{"compound": "CrB-type ScSi", "system": "5 GPa", "method": "r²SCAN", "lowest optical-branch frequency at the BZ center (negative for an imaginary mode) [cm⁻¹]": 201.7}